Calculated properties

compound	space group	case	theory	remark	result
TiCr5Al2	P-4m2, tetragonal	on the lattice of TiCr5Ga2	OFR2	-	density of states within about 0.2 eV of the Fermi level 0.741 states/eV per atom
PrNi5	P6/mmm, hexagonal	+2.4% biaxial strain in the (0001) plane, other dimensions held	MGGAC	doubtful: the cells may differ in a second way, such as a distortion that only some of them made, so their differences needn't come from the stated change	density of states within about 0.2 eV of the Fermi level 0.725 states/eV per atom
RuCoAg2Al6	P3m1, trigonal	-3.6% biaxial strain in the (10-10) plane	HSE06 hybrid DFT	-	density of states within about 0.2 eV of the Fermi level 0.276 states/eV per atom; energy relative to the unstrained cell 32.89 meV/atom; mean in-plane stress, positive in tension -9.478 GPa
LaNiBi	P6_3/mmc, hexagonal	-	rMS-RPBEl	-	density of states within about 0.2 eV of the Fermi level 0.473 states/eV per atom
hexagonal Sb2Te	-	+3% shear strain between [11-20] and [1-100]	r²SCAN+D3(BJ)	-	density of states within about 0.2 eV of the Fermi level 0.078 states/eV per atom; energy relative to the unstrained cell 2.651 meV/atom; shear stress 0.887 GPa
TbPdAl5	P4/mmm, tetragonal	-	r2SCAN meta-GGA	-	density of states within about 0.2 eV of the Fermi level 0.343 states/eV per atom; spin polarisation near the Fermi level -23.09 %; shear modulus (Hill average) 69.91 GPa; Young's modulus (Hill average) 168.8 GPa; elastic constant C11 210.1 GPa; elastic constant C12 20.65 GPa
Ti4RuAu	P4/mmm, tetragonal	+2.4% uniaxial strain along [001]	MS-PBEl	-	density of states within about 0.2 eV of the Fermi level 0.554 states/eV per atom
Ru4NiAl5	C2/m, monoclinic	-3% uniaxial strain along [010]	r2SCAN meta-GGA	-	density of states within about 0.2 eV of the Fermi level 0.441 states/eV per atom; energy relative to the unstrained cell 11.87 meV/atom; uniaxial stress, positive in tension -9.755 GPa
CoNiAl2	P4/mmm, tetragonal	-	DFT (PBEsol)	-	density of states within about 0.2 eV of the Fermi level 0.557 states/eV per atom; mean Fermi velocity 3.851 10⁵ m/s
Sc2TeS	P4/mmm, tetragonal	on the lattice of Sc2TeSe	WC	-	density of states within about 0.2 eV of the Fermi level 0.762 states/eV per atom; mean Fermi velocity 5.045 10⁵ m/s
Zr4CoPdP2	Pm, monoclinic	-	r2SCAN meta-GGA	-	density of states within about 0.2 eV of the Fermi level 0.632 states/eV per atom
InBiO2	C2/c, monoclinic	-	r2SCAN meta-GGA	-	density of states within about 0.2 eV of the Fermi level 0.131 states/eV per atom
Sc3Cu2Hg	P4/mmm, tetragonal	-	r2SCAN meta-GGA	-	density of states within about 0.2 eV of the Fermi level 0.612 states/eV per atom
D022 NbNi3	-	-	TM	-	density of states within about 0.2 eV of the Fermi level 0.413 states/eV per atom; mean Fermi velocity 4.050 10⁵ m/s
Pd5Ag2Sb	I4/mmm, tetragonal	-	DFT (PBEsol)	-	density of states within about 0.2 eV of the Fermi level 0.452 states/eV per atom
Cs3RuO4	I4/mmm, tetragonal	-	SCAN	-	density of states within about 0.2 eV of the Fermi level 0.647 states/eV per atom; spin polarisation near the Fermi level 100 %; largest spin moment on one atom 0.650 μB